DFT results

Q: What does r²SCAN give for Cl$_{i}$ diffusion in NbB$_2$ [No. 191] (at the highest-energy saddle point for 3D diffusion, Cl coordinated by 2 B and 2 Nb) (remark: the real crystal is probably full of vacancies, unlike this ideal one)?
A: The lower Cl vibrational frequency ħω normal to the jump path in a rigid host lattice is 63 meV and the upper local-mode energy ħω_⊥ of chlorine transverse to the path (frozen host) is 65 meV.